Computed values

BeAl2Se4 (I-4), (100) surface; r²SCAN+rVV10; ionization energy: 6.1 eV
Mg6Pd3Sn (P4/mmm); phonons alone in r²SCAN, at 300 K; mean free path of electrons at 300 K in r2SCAN: 12.6 nm
Mg6NbO8 (Pmma, No. 51); r2SCAN; energy above competing phases: 53 meV/atom
CoMn5S4 (Pmm2, No. 25); r2SCAN; volume: 19 Å³/atom